Formula & Symmetry & System & Method & Remark & Result \\
\hline
ZrCuGe(001) surface & P4/nmm & 13.3 Å film & r²SCAN & - & avg. NN distance rNN 2.593 Å; slab thickness between the outermost nuclei 10.81 Å; minimum nearest-neighbour distance 2.458 Å \\
YSbS3 & P21/m & (010) surface, 10.1 Å film & HSE06 & - & avg. NN distance rNN 2.542 Å; slab thickness between the outermost nuclei 8.478 Å; minimum nearest-neighbour distance 2.422 Å \\
Ba3LaS4 & P2/c & (110) surface, 11.1 Å film & r²SCAN & - & avg. NN distance rNN 2.981 Å; slab thickness between the outermost nuclei 9.861 Å; minimum nearest-neighbour distance 2.792 Å \\
SrB6 & Pm-3m & (110) surface, 14.8 Å film & r²SCAN & - & avg. NN distance rNN 1.881 Å; slab thickness between the outermost nuclei 13.54 Å; minimum nearest-neighbour distance 1.609 Å \\
FeSi2 & P4/mmm & (001) surface, 5.1 Å film & r²SCAN & - & avg. NN distance rNN 2.386 Å; slab thickness between the outermost nuclei 2.901 Å; minimum nearest-neighbour distance 2.386 Å \\
AgInSn(11-20) surface & R3m & 6.7 Å film & r²SCAN & - & avg. NN distance rNN 2.796 Å; slab thickness between the outermost nuclei 5.779 Å; minimum nearest-neighbour distance 2.725 Å \\
CaMgLaAg(110) surface & P4mm & 8.0 Å film & r²SCAN & - & avg. NN distance rNN 3.192 Å; slab thickness between the outermost nuclei 5.417 Å; minimum nearest-neighbour distance 3.037 Å \\
MgScRhPt & F-43m & (110) surface, 6.7 Å film & r²SCAN & - & avg. NN distance rNN 2.684 Å; slab thickness between the outermost nuclei 4.859 Å; minimum nearest-neighbour distance 2.614 Å \\
SnTaO3(100) surface & C2 & 5.2 Å film & r²SCAN & - & avg. NN distance rNN 1.921 Å; slab thickness between the outermost nuclei 6.598 Å; minimum nearest-neighbour distance 1.721 Å \\
RhCoAl2(110) surface & Fm-3m & 4.1 Å film & r²SCAN & - & avg. NN distance rNN 2.473 Å; slab thickness between the outermost nuclei 2.103 Å; minimum nearest-neighbour distance 2.459 Å \\
BaSi(010) surface & Pnma & 6.1 Å film & PBEsol & - & avg. NN distance rNN 2.861 Å; slab thickness between the outermost nuclei 4.535 Å; minimum nearest-neighbour distance 2.361 Å \\
V2NiSi2(001) surface & C2/m & 22.8 Å film & r²SCAN & - & avg. NN distance rNN 2.303 Å; slab thickness between the outermost nuclei 21.55 Å; minimum nearest-neighbour distance 2.155 Å \\
Cu2In(001) surface & Cmcm & 10.7 Å film & r²SCAN & - & avg. NN distance rNN 2.568 Å; slab thickness between the outermost nuclei 9.248 Å; minimum nearest-neighbour distance 2.489 Å \\
Fr2NaInF6 & Fm-3m & (110) surface, 6.4 Å film & HSE06 & - & avg. NN distance rNN 2.263 Å; slab thickness between the outermost nuclei 5.626 Å; minimum nearest-neighbour distance 2.031 Å \\
IrRhZnSn & - & (110)-oriented film, about 9 Å thick, with Pt for the outermost Ir & PBEsol & - & avg. NN distance rNN 2.632 Å; thickness t measured between outermost atomic centres 7.110 Å; nearest-neighbour distance from a substitution site to the rest of the slab 2.595 Å \\
TaW2(100) surface & C2/m & 9.6 Å film & r²SCAN & - & avg. NN distance rNN 2.685 Å; slab thickness between the outermost nuclei 7.889 Å; minimum nearest-neighbour distance 2.606 Å \\
Ti2VO6(100) surface & Pnnm & 9.3 Å film & HSE06 & - & avg. NN distance rNN 1.813 Å; slab thickness between the outermost nuclei 9.017 Å; minimum nearest-neighbour distance 1.690 Å \\
LaIr2GeP(100) surface & P4/nmm & 4.1 Å film & r²SCAN & - & avg. NN distance rNN 2.482 Å; slab thickness between the outermost nuclei 2.275 Å; minimum nearest-neighbour distance 2.280 Å \\
Ti5WZn2(100) surface & I4/mmm & 4.5 Å film & r²SCAN & - & avg. NN distance rNN 2.601 Å; slab thickness between the outermost nuclei 2.276 Å; minimum nearest-neighbour distance 2.497 Å \\
ScHfIrCu(110) surface & F-43m & 4.5 Å film & r²SCAN & - & avg. NN distance rNN 2.607 Å; slab thickness between the outermost nuclei 2.600 Å; minimum nearest-neighbour distance 2.583 Å \\
WSb2S & C2/m & (010) surface, 4.8 Å film & r²SCAN & - & avg. NN distance rNN 2.553 Å; slab thickness between the outermost nuclei 3.662 Å; minimum nearest-neighbour distance 2.296 Å \\
VNbO4 & C2/m & (110) surface, 7.3 Å film & HSE06 & - & avg. NN distance rNN 1.876 Å; slab thickness between the outermost nuclei 6.413 Å; minimum nearest-neighbour distance 1.807 Å \\
HgBiAs(11-20) surface & R3m & 6.0 Å film & PBEsol & - & avg. NN distance rNN 2.809 Å; slab thickness between the outermost nuclei 4.829 Å; minimum nearest-neighbour distance 2.678 Å \\
alpha-CuGaO2(10-10) surface & - & 6.9 Å film & r²SCAN & - & avg. NN distance rNN 1.842 Å; slab thickness between the outermost nuclei 6.123 Å; minimum nearest-neighbour distance 1.712 Å \\
Ni4Si & I4/m & (110) surface, 7.7 Å film & r²SCAN & - & avg. NN distance rNN 2.347 Å; slab thickness between the outermost nuclei 6.551 Å; minimum nearest-neighbour distance 2.315 Å \\
BaSr2Ga2Si2 & - & (010) film, about 12 Å thick (on the ordered crystal's own axes), with La for the outermost Ba & PBEsol & - & avg. NN distance rNN 2.810 Å; thickness t measured between outermost atomic centres 9.823 Å; nearest-neighbour distance from a substitution site to the rest of the slab 3.118 Å \\
ScZrN2(11-20) surface & R-3m & 4.8 Å film & r²SCAN & - & avg. NN distance rNN 2.196 Å; slab thickness between the outermost nuclei 3.031 Å; minimum nearest-neighbour distance 2.179 Å \\
Ag5Al2 & R-3m & (10-11) surface, 10.0 Å film & r²SCAN & - & avg. NN distance rNN 2.736 Å \\
HfMoSn2Se8 & C2/m & ultrathin sheet, 2 layers & r2SCAN+rVV10 & not the ground state & avg. NN distance rNN 2.620 Å; thickness t measured between outermost atomic centres 9.255 Å; average layer-to-layer distance 6.069 Å \\
BeZn2Te3 & Imm2 & (100) surface, 10.4 Å film & HSE06 & - & avg. NN distance rNN 2.488 Å; slab thickness between the outermost nuclei 8.857 Å; minimum nearest-neighbour distance 2.369 Å \\
Hf3Rh2PdAl3(10-10) surface & P-62m & 12.3 Å film & r²SCAN & - & avg. NN distance rNN 2.621 Å; slab thickness between the outermost nuclei 10.73 Å; minimum nearest-neighbour distance 2.530 Å \\
Y3GeC(100) surface & Cmcm & 7.4 Å film & r²SCAN & - & avg. NN distance rNN 2.438 Å; slab thickness between the outermost nuclei 5.911 Å; minimum nearest-neighbour distance 2.259 Å \\